Calculated properties

According to r²SCAN ΔSCF on r²SCAN+rVV10 geometries, an O atom (bonded to N, and to Hf of the surface) of intact adsorbed N2O on hydroxyl-covered monoclinic HfO2(001) with a bridging OH density of 7.6 × 10¹⁴ cm⁻² (coverage 0.95 per nm²) (remark: its lab check passed, but had no case like this) has an initial-state contribution to the O 1s core-level shift relative to the substrate peak of 3.86 eV.
According to r²SCAN ΔSCF on r²SCAN+rVV10 geometries, a surface O atom (bonded to 3 La, and to Si of the adsorbate; 0.1 Å below the adsorbate-free surface's top heavy atom) beside reacted SiH2I2 (split into H2ISi (on O) and I (on La)) on hydroxylated (0001) surface of hexagonal La2O3 with 10.0 OH groups per nm² (coverage 0.83 per nm²) (remark: its lab check passed, but had no case like this; one of several forms of this termination; the surface is metastable, as it has a lower form; the substrate's O line converged slowly; other products may be lower) has an initial-state contribution to the O 1s core-level shift relative to the substrate peak of 0.93 eV.
At the PBEsol ΔSCF on HSE06 geometries level, an O atom (bonded to 1 Ga at 1.84 Å, 2 Zn at 1.95 to 2.05 Å and 1 In at 2.21 Å; 3.0 Å from the defect's centre; 4.1 Å into the amorphous InGaZn4O7 from the interface) at C on O's site with added H (charge 0; spin moment 1 μB; 1.4 Å into the amorphous InGaZn4O7 from the interface) in a stack of amorphous Al2O3 on amorphous InGaZn4O7 (remark: atoms' shifts narrowly missed their lab check; one small model of the interface; includes a wider rearrangement of the stack; atoms move off their sites) shows an O 1s chemical shift due to initial-state effects, relative to the same atom in the defect-free system of 0.75 eV and a screening part of the defect-induced O 1s core-level shift (same atom, with vs. without the defect) of -0.12 eV.
At the r²SCAN ΔSCF on r²SCAN+rVV10 geometries level, an O atom (in C4H13N2O3Si; bonded to O and Si) of the adsorbed product of the step O-SiH(NMe2)2* + O3 → O-Si(NMe2)2(OOOH)* (earlier: SiH(NMe2)3 binds at O-H and loses NMe2 as HNMe2) on OH-terminated α-cristobalite SiO2(101) bearing 4.9 single Si–OH groups per square nanometer (coverage 0.61 per nm²) (remark: its lab check passed, but had no case like this; the product may have lower forms) shows an initial-state contribution to the O 1s core-level shift relative to the substrate peak of 1.15 eV.
At the r²SCAN ΔSCF on r²SCAN+rVV10 geometries level, an O atom (bonded to 2 O, and to Zr of the surface) of intact adsorbed O3 on bare monoclinic-phase ZrO2 (-111) substrate (coverage 0.75 per nm²) (remark: not checked against measurements) shows an initial-state part of the O 1s shift (relative to O bonded to 2 O in gaseous O3) of -3.94 eV.
According to r²SCAN ΔSCF, a Tc_Ti center in tetragonal SrTiO3 in I4/mcm (charge +3, atom: O with 1 Tc at 1.86 Å, 1 Ti at 2.16 Å and 4 Sr at 2.75 to 2.90 Å, 1.9 Å from the defect) (remark: such values missed their lab check) has an initial-state contribution to the O 1s core-level shift relative to the same site in the perfect crystal of 1.20 eV.